First-principles data

L12 trinickel silicide, (111)-oriented surface, slab: large
functional: RPBE
adsorption energy of C by RPBE: 2.51 eV
adsorption energy of O by RPBE: 0.05 eV
adsorption energy of C less that of O by RPBE: 2.46 eV

triclinic TiTa₆V₁₂WS₃₈ (P1), (001)-oriented surface
functional: RPBE
remark: relaxed again to a c axis 8% longer than its try's
adsorption energy of C by RPBE: 4.13 eV

B2 PdBe (Pm-3m), (110) surface
functional: RPBE
adsorption energy of C by RPBE: 2.68 eV
adsorption energy of CH3 by RPBE: 0.85 eV
adsorption energy of C less that of CH3 by RPBE: 1.82 eV

FeB-type hafnium monosilicide, (210)-oriented surface
functional: RPBE
adsorption energy of C by RPBE: 2.66 eV

cubic NiPtAl₂ intermetallic (Fm-3m), (110)-oriented surface
functional: RPBE
adsorption energy of C by RPBE: 3.03 eV
adsorption energy of O by RPBE: -0.69 eV
adsorption energy of C less that of O by RPBE: 3.72 eV

orthorhombic CaIrSn₂ intermetallic (Cmcm), (010)-oriented surface, slab: large
functional: RPBE
adsorption energy of C by RPBE: 3.75 eV
adsorption energy of CH3 by RPBE: 0.98 eV
adsorption energy of C less that of CH3 by RPBE: 2.77 eV

tetragonal Lu₂Pd₂Pb intermetallic (P4/mbm), (201)-oriented surface
functional: RPBE
adsorption energy of C by RPBE: 3.16 eV
adsorption energy of CH3 by RPBE: 0.73 eV
adsorption energy of C less that of CH3 by RPBE: 2.43 eV

NiGe2 (Cmce), (110) surface
functional: RPBE
adsorption energy of C by RPBE: 3.53 eV
adsorption energy of CH3 by RPBE: 0.64 eV
adsorption energy of C less that of CH3 by RPBE: 2.89 eV

cubic iron nickel silicide (Fe₂NiSi) (F-43m), (110)-oriented surface
functional: RPBE
adsorption energy of C by RPBE: 1.63 eV
adsorption energy of O by RPBE: -0.22 eV
adsorption energy of C less that of O by RPBE: 1.85 eV

orthorhombic lanthanum indium telluride (La₃InTe₂) (Cmcm), (010)-oriented surface
functional: RPBE
adsorption energy of C by RPBE: 2.33 eV

tetragonal barium ruthenium germanide (BaRu₂Ge₂) (I4/mmm), (001)-oriented surface, slab: large
functional: RPBE
adsorption energy of C by RPBE: 2.64 eV
adsorption energy of O by RPBE: -0.27 eV
adsorption energy of C less that of O by RPBE: 2.91 eV

orthorhombic actinium cobalt carbide (AcCoC₂) (Amm2), (100)-oriented surface
functional: RPBE
adsorption energy of C by RPBE: 2.57 eV
adsorption energy of CH3 by RPBE: 0.19 eV
adsorption energy of C less that of CH3 by RPBE: 2.38 eV